{"formula": "reaction Si(SiH3)Cl(g) + e⁻ → SiCl⁺(g) + SiH3⁻(g) + e⁻", "xc": "B2GP-PLYP-D3(BJ)//ωB97X-D3(BJ)", "remark": "not checked against measurements", "thermochemical threshold energy at 0 K [eV]": 8.41}
{"formula": "amorphous gallium-zinc oxide (1:1 Ga:Zn)", "case": "O atom (bonded to 2 Ga and 1 Zn; 2.96 Å from the defect) (the higher in coupling of 2 such) at an O vacancy holding one H (charge +1; as H on metal; the missing O was bonded to 1 Ga and 3 Zn; nearest metals Zn at 1.7 Å, Zn at 1.8 Å, Zn at 2.6 Å, Ga at 3.2 Å and Ga at 3.2 Å)", "xc": "LAK on r2SCAN geometries", "remark": "such values missed their lab check; a learned potential made the glass; includes a lasting rearrangement of the glass", "quadrupole coupling C_Q of ¹⁷O [MHz]": 4.85}
{"formula": "CH3CC adsorbate on the NiAl(110) slab with mixed Al–Ni termination and a pre-existing Al adlayer of 12.8 atoms/nm²", "case": "A = 0.94 nm²", "xc": "rev-vdW-DF2", "shortest bond from adsorbate C to surface Al [Å]": 2.03, "longest C-C bond length within the adsorbate [Å]": 1.51, "longest C-H bond length within the adsorbate [Å]": 1.11}
{"formula": "amorphous indium-zinc oxide (2:1 In:Zn)", "case": "In atom (with a share of the trapped electrons; neighbours O at 2.14, 2.23, 2.23, 2.26 and 2.48 Å; nearest metal Zn at 3.07 Å; 3.73 Å from the defect) at interstitial H (charge -1; as a hydroxyl; nearest metals Zn at 2.6 Å, In at 2.7 Å, In at 2.8 Å, Zn at 2.9 Å and In at 3.1 Å)", "xc": "r2SCAN ΔSCF", "remark": "not checked against measurements; a learned potential made the glass; it may ionize in a larger cell; metals trap two of the electrons, and in HSE06 such forms are almost never as stable as charge +1; without the cell's charged background, about 0.2 eV higher per unit of positive charge", "core-level In 3d binding-energy shift (relative to its element's mean in the defect-free film) [eV]": -0.27}
{"formula": "gaseous ZrEtCl⁻", "case": "doublet, anion of: chloro(ethyl)zirconium", "xc": "ωB97X-D3(BJ)", "Zr-C distance (center to ligand) [Å]": 2.232, "Zr-Cl distance [Å]": 2.424, "C-Zr-Cl angle [degrees]": 142}
{"formula": "amorphous Si3N4 with 4.3 NH2 and 4.3 NH per nm²", "case": "Mo(C6H6)2 adsorbed on a full inhibitor layer of acetic acid (bound by AcOH + NH2* → C2H3O2* + NH3; 4.3 per nm²), 1.16 nm² cell", "xc": "transition-state theory on r2SCAN+rVV10", "remark": "not checked against measurements; a structure isn't fully relaxed; one patch of a glass that a learned potential made; the slab has a lower form; with estimated vibrations", "Arrhenius activation energy of molecular desorption (250 °C) [eV]": 0.63, "log10 of the prefactor of molecular desorption in s⁻¹ (250 °C)": 16.4, "log10 of the rate constant of molecular desorption in s⁻¹ (150 °C)": 8.9, "log10 of the rate constant of molecular desorption in s⁻¹ (250 °C)": 10.4, "log10 of the rate constant of molecular desorption in s⁻¹ (350 °C)": 11.3}
{"formula": "rhombohedral LaAlO3", "sg": "#167", "case": "O vacancy defect (VO), charge +2, atom: Al with 5 O at 1.77 to 1.86 Å, 2.1 Å from the defect", "xc": "PBEsol ΔSCF on r2SCAN geometries", "remark": "such values missed their lab check, which had only other elements", "core-level Al 2p binding-energy shift (relative to the perfect crystal) [eV]": 0.27}
{"formula": "amorphous SiO2 with 4.1 OH per nm²", "case": "reaction O-H* + SiMe3(NHSiMe3) → O-SiMe3* + SiMe3(NH2) (first ligand exchange), 1.45 nm² cell", "xc": "r2SCAN+rVV10", "remark": "not checked against measurements; one patch of a glass that a learned potential made", "adsorption energy before reaction (negative if bound) [eV]": -1.11, "reaction energy (from the separated reactants to the separated products) [eV]": -0.81, "reaction energy (from the separated reactants to the separated products, at the best site found) [eV]": -0.88, "reaction energy (from the separated reactants to the adsorbed products, before desorption) [eV]": -1.47, "desorption energy of the gaseous product [eV]": 0.66}
{"formula": "monoclinic HfO2", "sg": "P21/c", "case": "Mo on Hf's site, net spin 2 μB at charge 0 and 3 μB at charge -1", "xc": "DFT-r2SCAN", "mass-weighted displacement ΔQ between the charge states (0/-1) [amu^½ Å]": 2.98, "largest displacement of an atom between the charge states (0/-1) [Å]": 0.28}
{"formula": "Ge_Si in PtSi(011) (Si termination, depth 5.1 Å)", "case": "c > a > b cell setting", "xc": "rev-vdW-DF2", "remark": "this method missed its lab check on pure metals", "substitution energy (Ge taken from solid Ge, Si returned to solid Si) [eV]": 0.47}
{"formula": "[GaCl(OH)(H2O)4]⁺ cation in water", "case": "octahedral coordination, spin singlet", "xc": "B3LYP-D4/C-PCM with 12 explicit outer waters", "mean bond length from Ga to Cl [Å]": 2.327, "mean bond length from Ga to hydroxide [Å]": 1.928, "mean bond length from Ga to water [Å]": 2.055, "number of hydrogen bonds donated to the outer waters": 8, "number of hydrogen bonds accepted from the outer waters": 4}
{"formula": "the reaction Rh(CH2CHCH2)3* → Rh(CH2CHCH2)2* + CH2CHCH2* on Rh(111) precovered with 12.7 H per nm²", "case": "1.57 nm² cell", "xc": "harmonic transition-state theory on RPBE//rev-vdW-DF2", "remark": "any barrier to entering the layer is left out; DFT didn't follow the whole path; may be too fast, as any rise to the separated fragments isn't counted", "log10 of the reaction probability per collision from the gas (300 °C, if the layer doesn't block it)": -12.2}
{"formula": "single gas-phase pair of neutral Xe and Hg atoms", "case": "lowest electronic state found, unrestricted calculation", "xc": "scalar-relativistic r2SCAN", "expectation value of S² (1.5 Å apart)": 0.00, "expectation value of S² (1.6 Å apart)": 0.00, "expectation value of S² (1.8 Å apart)": 0.00, "expectation value of S² (2 Å apart)": 0.00, "expectation value of S² (2.2 Å apart)": 0.00, "expectation value of S² (2.4 Å apart)": 0.00}
{"formula": "gas-phase dissociation Cu(hfac)(vtms) → Cu(vtms) + hfac", "case": "hfac: hexafluoroacetylacetonato, vtms: vinyltrimethylsilane", "xc": "r2SCAN-D4//ωB97X-D3(BJ)", "remark": "not checked against measurements", "bond dissociation energy at 0 K [eV]": 5.37}
{"formula": "clean Mo(110)", "case": "MoCl5 adsorbed on a full inhibitor layer of ethanol (bound by EtOH → C2H5O* + ½ H2; 5.9 per nm²), 1.54 nm² supercell, gas pressure 10 Pa", "xc": "transition-state theory on rev-vdW-DF2//r2SCAN+rVV10", "remark": "not checked against measurements; the adsorbed precursor is ionized, so this holds only at about one per cell; with estimated vibrations", "log10 of the equilibrium fractional coverage by the intact molecule, ignoring reactions (400 °C)": 0.0}
{"formula": "bare W(110) surface versus an amorphous Si3N4 surface with 4.3 NH2 per nm² and 4.3 NH per nm²", "case": "initial uptake of HfCl4 after the inhibitor acetylacetone (enol) (100 Pa; a layer with a one-molecule gap in each cell wherever it stays), precursor partial pressure 10 Pa", "xc": "transition-state theory on r2SCAN+rVV10 (no better than guessing on published processes)", "remark": "this method missed its lab check on sticking probabilities; first steps on ideal surfaces, not a film's selectivity; one patch of a glass that a learned potential made; the slab has a lower form; this approach missed its lab check on selectivity; uptake on Si3N4 may be too high; uptake on W(110) may be too high", "log10 of the uptake rate on W(110) over that on Si3N4 (150 °C)": 0.0, "log10 of the uptake rate on W(110) over that on Si3N4 (250 °C)": 0.0, "log10 of the uptake rate on W(110) over that on Si3N4 (350 °C)": 0.0}
{"formula": "atomic O adsorbed on bare monoclinic ZrO2(-111)", "case": "coverage 0.75 per nm²", "xc": "r2SCAN+rVV10", "net Bader charge on the adsorbate [e]": -0.63, "vacuum level shift on adsorption [eV]": 0.07, "magnitude of the adsorbate's Hirshfeld spin moment [μB]": 0.00}
{"formula": "amorphous Al2O3 with 7.2×10¹⁴ OH/cm²", "case": "reaction O-H* + Zr(NMe2)4 → O-Zr(NMe2)3* + HNMe2 (Zr(NMe2)4 = tetrakis(dimethylamido)zirconium), 1.11 nm² supercell, gas pressure 10 Pa", "xc": "transition-state theory on rev-vdW-DF2//r2SCAN+rVV10", "remark": "this method missed its lab check on sticking probabilities; crowded by its periodic images; includes a surface proton's move; one patch of a glass that a learned potential made; the slab has a lower form", "log10 of the net rate per site in s⁻¹, ignoring competing reactions (150 °C)": 4.2, "log10 of the net rate per site in s⁻¹, ignoring competing reactions (250 °C)": 4.1, "log10 of the net rate per site in s⁻¹, ignoring competing reactions (350 °C)": 4.0, "log10 of the net rate per site in s⁻¹, ignoring competing reactions (450 °C)": 3.1}
{"formula": "Hf-substituted InGaZnO4 (R3m, 25% of the Ga sublattice, 3.1×10²¹ cm⁻³)", "case": "Ga and Zn on separate crystal planes, periodically arranged neutral dopants, cell fixed to the undoped r2SCAN one, spin-orbit interaction omitted", "xc": "HSE06 on r2SCAN geometries", "remark": "this method missed its lab check", "optical effective mass along c (undoped host with as many electrons in rigid bands) [m_e]": 1.05, "optical effective mass perpendicular to c (undoped host with as many electrons in rigid bands) [m_e]": 0.532}
{"formula": "non-crystalline In–Ga–Zn oxide with [In]:[Ga]:[Zn] = 2:2:1", "case": "O atom (neighbours Zn at 1.91 Å (which has 4 O), Ga at 2.00 Å (5 O), Zn at 2.06 Å (5 O), In at 2.18 Å (5 O); 2.69 Å from the defect) at interstitial H (charge -1; as H on metal; nearest metals In at 1.9 Å, In at 1.9 Å, Zn at 3.0 Å, Ga at 3.3 Å and In at 3.4 Å)", "xc": "LAK on r2SCAN geometries", "remark": "such values missed their lab check; a learned potential made the glass; usually not the lowest form at this charge", "quadrupole coupling C_Q of ¹⁷O [MHz]": 2.08, "field-gradient asymmetry η": 0.40}
{"formula": "CH3O on Ni(111)", "case": "A = 0.85 nm²", "xc": "optB88-vdW//rev-vdW-DF2", "remark": "not checked against measurements; the surface itself rearranges; at best metastable in rev-vdW-DF2; a forced packing, past saturation", "mean formation energy per adsorbate (11.8 per nm², against CH4(g), H2O(g) and H2(g)) [eV]": 1.47}
{"formula": "surface reaction CH3C(O)2CHC(CH3)O(ads) + O(ads) → CH3C(O)2CHC(CH2)O(ads) + OH(ads) on Ru(10-15)", "xc": "harmonic transition-state theory on rev-vdW-DF2", "remark": "this method missed its lab check on barriers", "log10 of the forward rate constant in s⁻¹ (200 °C, per site at unit coverages)": 0.6, "log10 of the forward rate constant in s⁻¹ (300 °C, per site at unit coverages)": 2.7, "log10 of the forward rate constant in s⁻¹ (400 °C, per site at unit coverages)": 4.1, "log10 of the backward rate constant in s⁻¹ (300 °C, per site at unit coverages)": 0.3}
{"formula": "low-density amorphous InGaZnO4 (5.24 g/cm³)", "case": "O atom (of a hydroxyl; neighbours Zn at 1.97 Å (which has 4 O), In at 2.16 Å (3 O), In at 2.55 Å (6 O); H at 0.968 Å; 0.97 Å from the defect) at interstitial H (charge -1; as a hydroxyl; nearest metals Zn at 2.4 Å, In at 2.6 Å, In at 3.0 Å, Ga at 3.2 Å and Ga at 3.2 Å)", "xc": "HSE06 ΔSCF on r2SCAN geometries", "remark": "a learned potential made the glass; metals trap two of the electrons, and in HSE06 such forms are almost never as stable as charge +1; includes a lasting rearrangement of the glass; without the cell's charged background, about 0.2 eV higher per unit of positive charge", "core-level O 1s binding-energy shift (relative to its element's mean in the defect-free film) [eV]": 1.47}
{"formula": "rutile (TiO2)", "case": "O vacancy defect (VO), charge +1, spin 1/2, about Cs symmetry, nucleus: Ti with 6 O at 1.87 to 2.02 Å, 2.82 Å from the atom with the most spin", "xc": "DFT-HSE06", "remark": "the defect's images may have set the spin's place; its structure isn't quite that of the measured centre", "net spin on the atom (in its Voronoi cell) [electrons]": 0.097, "net s spin on the atom (in its PAW sphere) [electrons]": 0.001, "net p spin on the atom (in its PAW sphere) [electrons]": 0.001, "net d spin on the atom (in its PAW sphere) [electrons]": 0.097}
{"formula": "Ca2Pt2Cd", "sg": "#71", "case": "r2SCAN-optimized geometry with lattice parameters a < b < c", "xc": "PBEsol + Boltzmann transport with a constant mean free path", "remark": "the same calculation in r2SCAN missed its lab check", "ordinary weak-field Hall coefficient at 295 K (negative if electron-like) (field along a) [×10⁻¹⁰ m³/C]": -0.772, "ordinary weak-field Hall coefficient at 295 K (negative if electron-like) (field along b) [×10⁻¹⁰ m³/C]": -1.76, "ordinary weak-field Hall coefficient at 295 K (negative if electron-like) (field along c) [×10⁻¹⁰ m³/C]": -1.19, "ordinary weak-field Hall coefficient at 295 K (negative if electron-like) (averaged over directions) [×10⁻¹⁰ m³/C]": -1.24}
{"formula": "clean (100) surface of TiN", "case": "reaction [C5H4N]* + Ru(chd)(CO)3 → [C5H4N]Ru(chd)(CO)2* + CO (Ru(chd)(CO)3 = tricarbonyl(1,3-cyclohexadiene)ruthenium) at a full inhibitor layer of pyridine (bound by pyridine → C5H4N* + ½ H2; 4.5 per nm²), less one molecule per cell,, supercell area of 1.78 nm²", "xc": "rev-vdW-DF2//r2SCAN+rVV10", "remark": "not checked against measurements; a spectator ligand has slipped on or left its metal; from a constrained structure, not a true saddle; other bonds change too", "transition-state energy (relative to the separated reactants) [eV]": 2.45, "activation barrier (from the adsorbed state) [eV]": 2.78}
{"formula": "antiparallel bilayer of HfS2 on H-MoTe2 in AbA CbA stacking", "case": "stacking listed bottom to top, anions in uppercase, layers strained to a common in-plane lattice constant", "xc": "DFT (LDA)", "remark": "not checked against measurements; rough, as the gap is nearly or fully closed", "valence band maximum relative to the vacuum above [eV]": -5.572, "conduction band minimum relative to the vacuum above [eV]": -5.543}
{"formula": "O vacancy near the interface of SiO2 on polar GaN surfaces", "case": "SiO2/GaN interface #1 (Ga-polar, (0001)), 0.7 Å on the amorphous SiO2 side, bonded to 2Ga+1Si", "xc": "DFT-HSE06", "remark": "one site in one model", "net spin moment (charge state -1) [μB]": 1, "shortest distance across the vacancy, Si-Ga (charge state -1) [Å]": 2.48, "largest Hirshfeld spin of one atom, on Ga (charge state -1) [μB]": 0.51}
{"formula": "hexagonal GaN", "case": "Ni substituting for Ga (NiGa), charge -1, spin 1, about C1 symmetry, nucleus: Ga with 4 N at 1.90 to 1.96 Å, 3.21 Å from the atom with the most spin", "xc": "PBEsol on HSE06 geometries", "quadrupole coupling eQVzz/h of ⁶⁹Ga [MHz]": -13.2, "net spin on the atom (in its Voronoi cell) [electrons]": -0.001}
{"formula": "a-In2O3", "case": "O atom (neighbours In at 2.09 Å (which has 5 O), In at 2.12 Å (5 O), In at 2.23 Å (7 O)), defect-free quenched configuration #1, spectral broadening 1 eV, measured ZnO peak used as the energy calibration standard", "xc": "LAK with a full core hole on r2SCAN geometries", "remark": "such values missed their lab check; a learned potential made the glass", "onset of the O K-edge absorption (where the cross-section reaches 0.25 Mb) [eV]": 530.97, "centroid of the O K-edge absorption (over 528 to 548 eV) [eV]": 538.49, "peak energy of the O K-edge absorption (1st of 4 peaks) [eV]": 532.8, "peak energy of the O K-edge absorption (2nd of 4 peaks) [eV]": 536.5, "peak energy of the O K-edge absorption (3rd of 4 peaks) [eV]": 539.4, "peak energy of the O K-edge absorption (4th of 4 peaks) [eV]": 546.2}
{"formula": "single gas-phase pair of neutral H and Zn atoms", "case": "lowest-lying state found, measured from the free-atom dissociation limit", "xc": "scalar-relativistic LDA", "remark": "not checked against measurements", "interaction energy (0.05 Å apart) [eV]": 5921.1, "interaction energy (0.07 Å apart) [eV]": 3725.8, "interaction energy (0.1 Å apart) [eV]": 2193.9, "interaction energy (0.125 Å apart) [eV]": 1540.1, "interaction energy (0.15 Å apart) [eV]": 1132.4, "interaction energy (0.2 Å apart) [eV]": 660.2}
{"formula": "uncovered (111) face of CoSi2 with a terminal silicon–cobalt–silicon trilayer", "case": "Si atom (in C8H21N2Si; bonded to H and 2 N, and to Co of the surface) of reacted SiH2(NHtBu)2 (split into C8H21N2Si (on Co and Si) and H (on Co and Si)), at a coverage of 0.91/nm²", "xc": "RPBE ΔSCF on r2SCAN+rVV10 geometries", "remark": "its lab check passed, but had no case like this; other products may be lower", "core-level Si 2p3/2 binding energy (from the Fermi level, calibrated to one measured line) [eV]": 100.33, "core-level Si 2p3/2 binding-energy shift (relative to the substrate's own line) [eV]": 0.83}